Simulation summary

At the r²SCAN+U level, ordered Ba0.5Sr0.5NpO3 [#65] shows an energy of formation of -3.40 eV/atom.
At the r²SCAN+rVV10 level, CsHBr2 [#140] shows an energy of formation of -1.19 eV/atom.
At the r²SCAN+rVV10 level, C4H6NO5Rh [P21/c] shows an energy of formation of -0.57 eV/atom.
At the r²SCAN+U level, LiNpCl5 [#15] shows an energy of formation of -2.05 eV/atom.
At the r²SCAN+rVV10 level, Ca2PdCl8 [#12] shows an energy of formation of -1.72 eV/atom.
At the r²SCAN+rVV10 level, HgGaAlSe4 [#82] shows an energy of formation of -0.70 eV/atom.
According to r2SCAN, SrAu3Si [#129] has an energy of formation of -0.61 eV/atom.
According to r2SCAN, Sc5Co4Cu [#123] has an energy of formation of -0.29 eV/atom.
At the r²SCAN+rVV10 level, Sr2AuAs2 [#12] shows an energy of formation of -1.07 eV/atom.
At the r2SCAN level, Hf2Pt9Au [P4/mmm] shows an energy of formation of -0.78 eV/atom.
According to r²SCAN+U, Sr5Fe3W2O15 [#87] has an energy of formation of -2.63 eV/atom.
According to r2SCAN, HfNiIr [Cmcm] has an energy of formation of -0.70 eV/atom.